Calculated properties

Ir(CH₂CHCH₂)(CO)/Ir(100) by RPBE//rev-vdW-DF2 (remark: the same calculation in rev-vdW-DF2 missed its lab check) -> formation energy (against Ir(s), CH4(g), H2O(g) and H2(g)) 4.15 eV
HfCp2Cl adsorbed on Hf/N-terminated HfN(100) by rev-vdW-DF2 (remark: this method missed its lab check) -> formation energy (against Hf(s), CH4(g), HCl(g) and H2(g)) 6.39 eV
SiH₂Cl adsorbed on the Si-terminated Mo₃Si(110) surface precovered with 8.9 Si atoms/nm², A = 1.35 nm² by optB88-vdW//rev-vdW-DF2 (remark: the same calculation in rev-vdW-DF2 missed its lab check on clean surfaces) -> formation energy (against SiH4(g), HCl(g) and H2(g)) -1.60 eV, change in adsorption energy from the clean surface (positive if weaker) 0.33 eV
cyclo[C(CHC)CHCHCHCH] adsorbed on Al-terminated Ni2Al3(10-11) by r²SCAN+rVV10//rev-vdW-DF2 (remark: the same calculation in rev-vdW-DF2 missed its lab check) -> formation energy (against CH4(g) and H2(g)) 7.64 eV